Computed values

| Crystal | Symmetry | System | Method | Remark | Calculated band gap [eV] |
|---|---|---|---|---|---|
| Ag1 Au4 In1 | C2/m | -0.8% uniaxial strain along [001] | LDA | - | 0.00 |
| Ge3 S2 Sn2 Te3 | Cm | - | DD-r²SCANH | - | 0.77 |
| Li2InGaO4 | I-4 | at 12 GPa | LDA | - | 2.42 |
| Fe1 Ga5 La1 | P4/mmm | - | r2SCAN | not the ground state; doubtful | 0.00 |
| Ag1 Lu1 S1 Se1 | R-3m | -3% biaxial strain in the (11-20) plane | rev-vdW-DF2 | - | 1.30 |
| B1 C1 La4 Pd2 Zn2 | I4/mmm | +1.2% uniaxial strain along [100] | HSE06 | - | 0.00 |
| As3 Co4 S4 Sb1 | P1 | - | HSE06 | - | 1.61 |
| O5 Y2 Zr1 | Cmcm | - | LC-ωPBE | - | 8.85 |
| Ge1 Hf1 Ir1 Li1 | F-43m | - | HSE06 | - | 2.00 |
| Co1 Fe2 | I4/mmm | at 12 GPa | HSE06 | - | 0.00 |
| In1 Sc1 Y1 | P4/nmm | - | r²SCAN+SOC | - | 0.00 |
| Cd1 Se2 Sn1 | P4/mmm | on the lattice of CdPbSe2 | rVV10 | - | 0.00 |
| L12 Pt3Pb | Pm-3m | - | vdW-DF2 | - | 0.00 |
| Cd3 Hg1 Mg1 O5 | P1 | - | HSE06 | - | 1.15 |
| Li1 O1 P1 Sr2 | P4/mmm | - | HSE06 | - | 0.65 |
| Ge1 Hf1 O8 Si2 | Immm | - | r2SCAN | - | 3.31 |